protonolysis reaction MoO2Cl2(g) + HCOOH(g) → MoO2(HCOO)Cl(g) + HCl(g); ωB97M-V//ωB97X-D3(BJ); Eckart tunneling correction factor for the highest transition state at 100 °C: 1; Eckart tunneling correction factor for the highest transition state at 200 °C: 1; Eckart tunneling correction factor for the highest transition state at 300 °C: 1; Eckart tunneling correction factor for the highest transition state at 400 °C: 1
substitutional N on the O site in amorphous In-Zn-O (In:Zn = 1:1), oxygen position formerly bound to one zinc (1.93 Å) and three indium atoms (2.11, 2.13, 2.62 Å); DFT-r2SCAN (remark: a learned potential made the glass; not checked against measurements, and a related check on crystals missed; a single hole may be bound too weakly; one site in one model); effective electron correlation energy (U): 0.30 eV
amorphous SiO2 with 4.1 OH per nm², Mo atom (in a molecule with no bond to the surface; bonded to 12 C) of intact adsorbed Mo(C6H6)2, coverage 0.69 per nm²; r2SCAN ΔSCF on r2SCAN+rVV10 geometries (remark: not checked against measurements; one small patch, and a learned potential made the glass; the surface is metastable, as it has a lower form; less sure for a transition metal in a compound); EB(Mo 3d5/2) − EB(Mo 3d5/2 of Mo bonded to 12 C in gas-phase Mo(C6H6)2): 0.22 eV; initial-state term of ΔEB(Mo 3d5/2) relative to Mo attached to 12 C in Mo(C6H6)2 gas: 0.92 eV; Mo 3d5/2 core-level shift minus its initial-state part, relative to Mo bonded to 12 C in gas-phase Mo(C6H6)2: -0.70 eV
low-density a-InGaZnO4 (ρ = 4.75 g/cm³), Zn atom (bonded to 4 O; 3.70 Å from the defect) at interstitial H (charge -1; as a hydroxyl; nearest metals Ga at 2.5 Å, Zn at 2.5 Å, Ga at 2.9 Å, Zn at 2.9 Å and Zn at 3.2 Å); DFT-r2SCAN (remark: such values missed their lab check; a learned potential made the glass; metals trap two of the electrons, and in HSE06 such forms are almost never as stable as charge +1; includes a lasting rearrangement of the glass); ⁶⁷Zn quadrupolar coupling constant C_Q: 37.0 MHz; η (EFG): 0.55
free-standing (001) slab of polar orthorhombic (Pca21) ZrO2 with 4 cation layers, polar c axis, bare surfaces, positive and negative faces defined by the polarization before relaxation; r2SCAN+rVV10 (remark: not checked against measurements; the film left that phase as it relaxed, and what it became depends on the search); surface excess stress per side of the slab, parallel to the 5.06 Å cell axis (negative if compressive): 1.39 N/m; excess stress per surface transverse to the 5.06 Å cell edge (positive values tensile): 4.32 N/m; absolute off-diagonal in-plane component of the excess stress tensor per face, with one axis along the 5.06 Å cell edge: 5.26 N/m
Ru in place of one Ti atom 1.3 Å below the Al-terminated Al3Ti(110) surface; r2SCAN+rVV10 on rescaled rev-vdW-DF2 geometries (remark: the same calculation in rev-vdW-DF2 missed its lab check on pure metals); Ru_Ti defect formation energy with chemical potentials from solid Ru and solid Ti: -0.20 eV; energy of the impurity at this site relative to the same kind of site 4.0 Å deep (negative means more stable here): -0.02 eV
non-defect Zn-O bond near the interface of a-InGa3Zn2O8 covered by a-Al2O3, 0.5 Å into the amorphous InGa3Zn2O8 from interface 2, total charge 0, reaction: Zn-O + H2 → Zn-H + H-O; DFT-HSE06 (remark: one path at one site in one model; the H2 is bound to the site; the start is hardly a minimum; not checked against measurements); initial-state energy relative to the isolated neutral site and gas-phase H2: 1.24 eV
a shorted capacitor of tetragonal (P4mm) PbTiO3 (001) between Pt(001) electrodes, 17 cation planes thick, ending in TiO2, at -1% biaxial strain, fcc Pt strained to fit the film, abrupt single-domain model; RPBE on r2SCAN+rVV10 geometries (remark: not checked against measurements); out-of-plane electric field E_film (negative if opposed to the polarization P): -0.2 MV/cm
dipolar dissociation (DD) channel e⁻ + ZnCl(OSiH3) → Cl⁻ + [Zn(OSiH3)]⁺ + e⁻ (gas phase); ωB97M-V//ωB97X-D3(BJ) (remark: not checked against measurements); Eth (thermochemical, 0 K): 9.62 eV
reaction (CH2SiH3)2(g) → SiH3CH2CH2(g) + SiH3(g), parent molecule: 1,4-disilabutane; r2SCAN-D4//ωB97X-D3(BJ) (remark: not checked against measurements); bond strength (BDE, 0 K): 3.16 eV
amorphous 5:1:3 indium-gallium-zinc oxide, O atom (bonded to 3 In and 1 Zn; 3.60 Å from the defect) at an O vacancy (charge 0; the missing O was bonded to 3 In and 1 Zn; nearest metals Zn at 1.6 Å, In at 2.0 Å, In at 2.2 Å, In at 2.4 Å and In at 3.6 Å); HSE06 on r2SCAN geometries (remark: such values missed their lab check; a learned potential made the glass; it may ionize in a larger cell); ¹⁷O quadrupolar coupling constant C_Q: -2.78 MHz
amorphous HfO2 on amorphous In2O3, In atom (bonded to 6 O at 2.06 to 2.37 Å; 7.0 Å into the amorphous In2O3 from the interface) in a stack; HSE06 ΔSCF (remark: atoms' shifts narrowly missed their lab check; one small model of the interface); In 3d XPS peak shift towards higher binding energy from the average position inside the amorphous In2O3: 0.05 eV
dissociative electron ionisation of an isolated SbClBr molecule into SbBr⁺, atomic chlorine and 2 outgoing electrons; r2SCAN-D4//ωB97X-D3(BJ) (remark: not checked against measurements); Eth (thermochemical, 0 K): 11.54 eV
parallel bilayer BN on the sliding pathway with initial state Ab Bc and final state Ab Ca, under -4% biaxial strain, stacking listed bottom to top, anions in uppercase; DFT (LDA) (remark: not checked against measurements); Frenkel-Kontorova shear soliton energy: 0.710 eV/nm; tensile domain wall energy (Frenkel-Kontorova model): 1.241 eV/nm; domain wall width w_tensile (FK model): 12.10 nm
gas-phase dissociative electron attachment e⁻ + MoMeCl3 → MoMeCl2 + Cl⁻; PBE0-D3(BJ)//ωB97X-D3(BJ) (remark: not checked against measurements); Eth (thermochemical, 0 K): 0.24 eV
the reaction CH3N(CH2)CH3* → N(CH3)2* + CH2* on Al-terminated γ-TiAl(110); rev-vdW-DF2; stretched C-N bond length in the TS geometry (bond breaking): 1.93 angstrom; magnitude of the imaginary vibrational wavenumber at the saddle point, slab kept rigid: 420 cm^-1; total net Bader charge of the adsorbed species in the TS geometry: -1.20 e; ZPE correction to the forward barrier: -0.14 eV
the reaction cyclo[C(CHC)CHCHCHCHCH]* + O* → cyclo[C(CC)CHCHCHCHCH]* + OH* on Ru(10-15); r2SCAN+rVV10//rev-vdW-DF2 (remark: not checked against measurements); ΔrE for separately adsorbed species: 0.36 eV
unimolecular decomposition of SnCl2(NH2)2(g) to SnCl(NH2)2(g) and Cl(g); ωB97M-V//ωB97X-D3(BJ) (remark: not checked against measurements); bond strength (BDE, 0 K): 3.80 eV
native copper oxide modeled as Cu2O(100) with 5.6 bridging OH nm⁻², bis(ethylcyclopentadienyl)ruthenium adsorbed on a full inhibitor layer of acetylacetone (enol) (bound by Hacac + OH* → C5H7O2* + H2O; 2.8 per nm²), cell footprint 1.43 nm²; r2SCAN+rVV10; shortest carbon–hydrogen distance, from the molecule to an inhibitor: 2.48 angstrom; h(Ru) of the precursor above the uppermost heavy atom of the unperturbed layer: 2.7 angstrom; net molecular charge in the adsorbed state (Bader partitioning): 0.01 e
decomposition of surface-bound Al(CH3)Cl2 to surface-bound Al(CH3)Cl and chlorine adatom on Ni(111); optB88-vdW//rev-vdW-DF2 (remark: the same calculation in rev-vdW-DF2 missed its lab check; a bond is so stretched that an adsorbate may be little more than its pieces); forward barrier Ea,fwd, referenced to the adsorbed reactant: 0.01 eV
free-standing (100) slab of polar orthorhombic (Pca21) ZrO2 with 6 cation layers, polar c direction, nothing adsorbed, each 51 Å² 1×2 cell with 1 O vacancy and 2 Al in place of Zr, Al in the top cation plane; LDA on r2SCAN+rVV10 geometries (remark: the same calculation in r2SCAN+rVV10 missed its lab check; includes the doped film's leaving its phase with the dopants in the middle); dopant segregation energy referenced to the central layers of the film (negative values favour segregation): -0.754 eV per Al
pentatitanium trisilicide (Ti5Si3) (P63/mcm), vacancy-assisted Ta migration, occupying the Ti lattice site, associated with a missing Ti atom; optB86b-vdW on r2SCAN geometries (remark: the same calculation in r2SCAN missed its lab check); Q at fixed vacancy concentration: 3.02 eV
sinoite (disilicon dinitride oxide), O vacancy defect (Vac_{O}), charge 0, atom: Si with 3 N at 1.75 to 1.76 Å, 1.4 Å from the defect; PBEsol ΔSCF on r2SCAN geometries (remark: such values missed their lab check; the frozen core may make Si's shifts 10 to 20% too large); ΔEB(Si 2p) relative to the perfect crystal: -0.39 eV
second transition state in the aqueous cleavage of the Si-N bond of SiF3-N(SiH3)2 (a cluster model of silicon nitride) by HO2⁻ (keeping its O-O bond), 3 further explicit waters, etchant at 1 mol/L, associative path; at this point: Si-O forms; ωB97M-V/SMD//B3LYP-D4; Wiberg bond order between the central Si and the leaving N: 0.68; partial charge on the central Si from IAO population analysis: 1.93 e; partial charge on the leaving nitrogen from intrinsic atomic orbital analysis: -1.32 e; bond order (Wiberg) of the nascent Si–O bond: 0.08
bulk Ge (Fd-3m) containing As_Ge defects at a site fraction of 1.56% (6.8×10²⁰ cm⁻³), neutral dopants on a regular lattice, r2SCAN cell of the dopant-free crystal, SOC off, L valley used for the CBM; TASK on r2SCAN geometries (remark: the same calculation in HSE06 missed its lab check; the sampled k-points may miss some valleys); increase in the optical gap ΔEg,opt (undoped host, equal electron density in jellium): 0.530 eV; optical effective mass for the same electron doping modelled by a uniform neutralising background instead of dopants: 0.166 m0; intraband plasma frequency of the pure host at equal electron doping with a homogeneous neutralizing background: 2.38 eV
random hcp Ru0.917Al0.083 alloy; DFT-r2SCAN (remark: this method probably overstates the magnetism); average Bader atomic charge of Ru: -0.19 e; average Bader atomic charge of Al: 2.04 e
dissociative electron attachment to gas-phase AuCl3 yielding AuCl2⁻ + Cl; r2SCAN-D4//ωB97X-D3(BJ) (remark: not checked against measurements); Eth (thermochemical, 0 K): -2.71 eV
baddeleyite-type hafnium oxide, Ti replacing Hf adjacent to the H interstitial (Ti_{Hf}–H_{i}), charge 0, spin 1/2, about C1 symmetry, nucleus: H with 1 O at 0.99 Å and 1 Ti at 2.20 Å, part of the defect, 2.2 Å from the atom with the most spin; DD-PBE0 on HSE06 geometries; isotropic hyperfine constant a of the ¹H nucleus: 5.37 MHz; ¹H anisotropic hyperfine constant b (A∥ = a + 2b): 7.46 MHz; atomic spin population (Voronoi partitioning): 0.013 electrons
SiMe3(NMe2) adsorbed on 4H-SiC(0001), with one OH on each top Si atom, molecular adsorbate, areal density 1.02 nm⁻²; rev-vdW-DF2//r2SCAN+rVV10 (remark: not checked against measurements; an idealized termination); E_slab+ads − E_slab − E_ads,free: -0.55 eV
unimolecular decomposition of CH2ClI(g) to CHClI(g) and H(g); PBE0-D3(BJ)//ωB97X-D3(BJ) (remark: not checked against measurements); bond strength (BDE, 0 K): 3.90 eV
the gas-phase reaction Al(dmap)(CH3)2 → Al(CH3N(CH2)CH2CH(CH3)O)(CH3) + CH4, dmap: 1-dimethylamino-2-propoxide; PBE0-D3(BJ) (remark: the same calculation in ωB97M-V missed its lab check on main-group barriers); Eyring activation enthalpy at 298 K (single step): 227.8 kJ/mol; activation entropy at 298 K and 1 bar (one step): -5 J/(mol K)
amorphous In-Ga-Zn oxide (In:Ga:Zn = 2:1:2), O atom (bonded to 1 In, 1 Ga and 1 Zn; 3.86 Å from the defect) at interstitial H (charge -1; as a hydroxyl; nearest metals Zn at 2.5 Å, In at 2.6 Å, Ga at 2.6 Å, Zn at 2.6 Å and Zn at 2.7 Å); DFT-r2SCAN (remark: not checked against measurements; a learned potential made the glass; it may ionize in a larger cell; metals trap two of the electrons, and in HSE06 such forms are almost never as stable as charge +1; without the cell's charged background, about 0.2 eV higher per unit of positive charge; with the core hole its sign may differ); O 1s binding energy shift without final-state effects, relative to the O average in the defect-free film: -0.14 eV; initial-state ΔBE(O 1s) vs. the same atom without the defect: 0.38 eV